{"formula": "CaLaZnGe", "sg": "F-43m", "xc": "DFT-r2SCAN", "wavelength (dip in reflectance) [nm]": 650, "reflectance (dip in reflectance) [%]": 42}